Calculated properties

* Mg₅Pd [#123]: PBEsol density of electronic states g(E) within roughly 0.2 eV on either side of the Fermi level 0.359 states/eV per atom, direction-averaged Drude plasma frequency 6.942 eV, ωp (basal plane) 6.900 eV, unscreened plasma frequency along c 7.025 eV, product of resistivity and electron mean free path, averaged over directions 10.54 10⁻¹⁶ Ω m², ab-plane ρ × λ 10.43 10⁻¹⁶ Ω m²
* Sr2AlNbO6 [Fm-3m], +0.8% uniaxial strain along [110]: r2SCAN+D3(BJ)-ATM E(ε) − E(0) 0.698 meV/atom, uniaxial stress σ (positive in tension) 2.375 GPa
* Cd₅HgSe₄Te₂ [#156], +4.5% uniaxial strain along [11-20], other dimensions held: PBEsol E(ε) − E(0) 11.85 meV/atom, uniaxial stress σ (positive in tension) 2.747 GPa
* Ni3PtSi8 [Pm-3m]: LDA atomic volume 13.5 Å³/atom
* ordered Pd₄Sn₀.₅Ge₀.₅ [#12]: PBEsol minimum optical phonon frequency ω_min at the Γ point (imaginary modes negative) 64.64 cm⁻¹
* V₂AlZn₂ [#1]: PET-OMat-S (machine-learned potential) (remark: doubtful: the cell and its end members may not have kept one structure) energy relative to the composition-weighted average of V₂Al₃ and V₂Zn₃ in their C2/m forms 18.32 meV/atom
* ordered Mg₀.₇₅Hg₀.₂₅S₀.₅Se₀.₂₅Te₀.₂₅ [#8]: r²SCAN computed bandgap 1.13 eV
* LuAlNb2O8 [Cm]: HSE06 formation enthalpy -3.00 eV atom⁻¹